DFT results

When C<sub>Zr</sub> in hafnium zirconate (P-1) (an ordered alloy) is calculated with hybrid DFT (HSE06) (remark: this charge state isn't settled), the nearest-neighbor C-O distance (charge state +4) is 1.26 angstrom, the off-center displacement of C (charge state +4) is 1.45 angstrom, the nearest-neighbor C-O distance (charge state +3) is 1.26 angstrom, the off-center displacement of C (charge state +3) is 1.38 angstrom, the nearest-neighbor C-O distance (charge state 0) is 1.27 angstrom and the off-center displacement of C (charge state 0) is 1.30 angstrom.